cubic K2CuBiBr6 [Fm-3m], 4 GPa by GGA-PBE => mean atomic volume 30.0 Å³/atom
Rb2AgSbBr6 [Fm-3m], on the lattice of K2AgSbBr6 by HSE06@PBE => calculated minimum vertical band gap 2.712 eV
orthorhombic In3Ga [Cmmm], 1 GPa by DFT-LDA => wavenumber of the lowest-lying optical phonon at the Brillouin zone centre (negative if imaginary) 23.84 cm-1
BaPbTi2O6 [I4mm], +2% biaxial strain in the (110) plane by GGA-PBE (remark: without LO-TO splitting) => ω_max(Γ) 787 cm-1